Computed values

At the DFT-r2SCAN level, heavily doped InAs (F-43m) with 3.7% substitution of As by Ge ([Ge] = 6.6×10²⁰ cm⁻³) (regular array of uncharged dopant atoms, r2SCAN+rVV10-optimized cell of the undoped host, spin-orbit effects omitted) (remark: not checked against measurements) shows a theoretical undoped host band gap of 0.134 eV.
According to HSE06 on r2SCAN geometries, InGaZnO4 (R3m) containing 1.4×10²¹ cm⁻³ of Sb_In defects (11.1% of In sites) (crystalline, Ga and Zn in distinct layers, ordered neutral dopants, lattice constants fixed at pristine r2SCAN values, SOC neglected) (remark: not checked against measurements) has a theoretical undoped host band gap of 2.995 eV and an energy separation of filled and empty bands in the doped crystal at the calculated k-points of 1.508 eV.
According to HSE06 on r2SCAN geometries, Bi-doped Ge (Fd-3m, 8.1×10²⁰ cm⁻³, 1.85 at.% substitutional Bi) (periodic neutral impurities, r2SCAN lattice of the undoped host, spin-orbit coupling neglected, conduction band minimum taken at the L point) (remark: not checked against measurements; the band edge that is followed isn't the host's outermost in this method) has a theoretical undoped host band gap of 0.752 eV.
At the DFT-r2SCAN level, Sb-doped ZnO (P63mc, 2.08% of Zn sites substituted, 8.8×10²⁰ cm⁻³) (neutral dopants in a periodic supercell, lattice constants fixed at the undoped r2SCAN values, 3m site symmetry, without SOC) (remark: not checked against measurements) shows a theoretical undoped host band gap of 1.232 eV.
According to DFT-r2SCAN, 3C-SiC:Te (F-43m, 1.56% of C sites, [Te] = 7.6×10²⁰ cm⁻³) (without spin-orbit coupling, periodic arrangement of neutral dopant atoms, undoped bulk r2SCAN cell dimensions) (remark: not checked against measurements) has a theoretical undoped host band gap of 1.720 eV.
At the DFT-r2SCAN level, arsenic-doped 4H-SiC (P6_3mc) with [As_Si] = 3.8×10²⁰ cm⁻³ (0.781% of that sublattice) (neutral impurity under periodic boundary conditions, cubic-like (k) site surrounded by 4 C, site-symmetry group 3m, cell held at the undoped r2SCAN lattice, without spin-orbit coupling) (remark: not checked against measurements) shows a theoretical undoped host band gap of 2.605 eV.
According to TASK on r2SCAN geometries, O-site-doped ZnO (P63mc, [S]/([S]+[O]) = 2.78%, N_S = 1.2×10²¹ cm⁻³) (without spin-orbit coupling, periodic arrangement of neutral dopant atoms, undoped bulk r2SCAN cell dimensions) (remark: not checked against measurements) has a theoretical undoped host band gap of 2.069 eV and an energy separation of filled and empty bands in the doped crystal at the calculated k-points of 2.070 eV.
At the TASK on r2SCAN geometries level, ZnO (P63mc) with Si on 6.25% of the Zn sites (2.6×10²¹ cm⁻³) (periodic array of neutral dopants, at the undoped r2SCAN lattice, no spin-orbit coupling) (remark: not checked against measurements) shows a theoretical undoped host band gap of 2.068 eV.